Simulation summary

C$_{2}$H$_{4}$Sb$_{4}$ in Cc, monoclinic by r2SCAN+D3(BJ) (remark: doubtful) -> hole effective mass m$_{h}$* harmonically averaged over directions 0.932 mₑ
ordered Mg$_{0.4}$Zn$_{0.6}$O in Imm2, orthorhombic, -3% biaxial strain in the (001) plane by PBEsol (remark: doubtful) -> hole effective mass m$_{h}$* harmonically averaged over directions 0.780 mₑ